Calculated properties

ordered SrHf0.5Zr0.5O3 (Pmm2, No. 25) | PBEsol | enthalpy of formation -3.42 eV per atom
NiCuAl3 (P3m1) | PET-OMat-S (machine-learned potential) (remark: without LO-TO splitting) | highest Γ-point phonon frequency 373 cm⁻¹
HfGeO4 (Cmmm) | PBE | enthalpy of formation -2.45 eV per atom
C16 Zr2Ni, biaxial ε∥ = +3%, (100) plane | CHGNet 0.3.0 (machine-learned potential) | ΔE vs. the undeformed cell 4.597 meV atom⁻¹ | mean in-plane stress (negative in compression) 1.404 GPa
moschelite (HgI), +1.5% [100] uniaxial strain, lateral dimensions fixed | rev-vdW-DF2 (remark: doubtful) | harmonic mean of the directional hole effective masses 0.577 m0
Ag7In3 (P3m1, No. 156), +0.8% [0001] uniaxial strain | PBE (remark: doubtful: the k-mesh, or the interpolation on it, may be too coarse) | ΔE vs. the undeformed cell 0.277 meV atom⁻¹ | applied uniaxial stress (σ > 0 for tension) 0.468 GPa
ordered Sn0.5Ge0.5Se0.5S1.5 (P1, No. 1), -1% [001] uniaxial strain | PBEsol | a-axis length 5.709 angstrom | lattice constant b 5.814 angstrom | unit-cell edge length c 6.167 angstrom | mass density 3.869 g/cm^3 | average distance from each atom to its closest neighbor 2.286 angstrom | minimum distance from Sn to its nearest neighbors 2.421 angstrom
ordered Mo0.5W0.5Se2 (P-3m1, No. 164) | LDA (remark: doubtful: it includes the strain energy of another functional's geometry) | enthalpy of formation -0.61 eV per atom